a vacant W site on the (110) surface of C11b-phase WSi₂ with mixed Si/W termination (without surface reconstruction) was studied in PBEsol + transition-state theory with r2SCAN vibrations (remark: the same calculation in r2SCAN missed its lab check on pure metals' adatoms; may not be converged with the cell's size; this ideal face wouldn't be stable in equilibrium), where its log10 D of the defect itself, not weighted by its concentration, in cm²/s at 300 °C across [1̄10] equals -23.8.